transition-state theory on optB88-vdW//r2SCAN+rVV10 run on bare Ru(0001) slab, reaction Hf(NMe2)4 → C8H23HfN4* + H* (by C-H scission; Hf(NMe2)4 = tetrakis(dimethylamido)hafnium) at a full inhibitor layer of iodoethane (bound by EtI → C2H4* + I* + ½ H2; 2.5 per nm²), less one molecule per cell,, at a gas pressure of 10 Pa, in a 1.57 nm² simulation cell (remark: not checked against measurements; no path to this product was searched; the inhibitors move aside, over an unknown barrier; with estimated vibrations) finished: log10 of the reverse rate constant in s⁻¹ at 250 °C = 8.4
transition-state theory on rev-vdW-DF2//r2SCAN+rVV10 run on bare W(110) slab, reaction Hf(OiPr)4 → C12H27HfO4* + H* (by C-H scission; Hf(OiPr)4 = tetraisopropoxohafnium) at a full inhibitor layer of butanethiol (bound by BuSH → C4H9* + S* + ½ H2; 2.7 per nm²), at a gas pressure of 10 Pa, in a 1.48 nm² simulation cell (remark: not checked against measurements; an unconfirmed saddle; with estimated vibrations) finished: log10 of the reverse rate constant in s⁻¹ at 250 °C = 1.8, log10 of the probability of reaction per gas-surface collision at 250 °C = -14.5